Calculated properties

| Crystal | Symmetry | System | Theory | Substitution energy [eV] |
|---|---|---|---|---|
| CuCo$_{2}$Te$_{4}$ | I4$_{1}$/amd, #141 | Br substituting for Te, substituted fraction x = 1/16 | MACE-MPA-0 (machine-learned potential) | 0.1 |
| ilmenite-type zinc metagermanate | - | Zr substituting for Zn, substituted fraction x = 1/8 | PET-OMAD-S (machine-learned potential) | -2.4 |